First-principles data

Al$_{3}$InSb$_{2}$Bi$_{2}$ [#42]; MACE-MPA-0 (machine-learned potential) (remark: doubtful: it includes the strain energy of another functional's geometry); alloy formation enthalpy from the P4mm parent compounds In$_{2}$SbBi and Al$_{2}$SbBi 37.36 meV per atom